Computed values

According to DFT (r2SCAN), a Zn atom (bonded to 5 O; to 4 O without the defect; 2.77 Å from the defect) at interstitial H (charge -1; as a hydroxyl; nearest metals In at 2.5 Å, In at 2.5 Å, In at 2.7 Å, Zn at 2.8 Å and Zn at 2.8 Å) in a-InGaZnO4 obtained at a quenching rate of 3 K ps⁻¹ (remark: such values missed their lab check; a learned potential made the glass; it may ionize in a larger cell; metals trap two of the electrons, and in HSE06 such forms are almost never as stable as charge +1; includes a lasting rearrangement of the glass) has a nuclear quadrupole coupling constant C_Q of ⁶⁷Zn of -17.9 MHz and an electric field gradient asymmetry parameter of 0.68.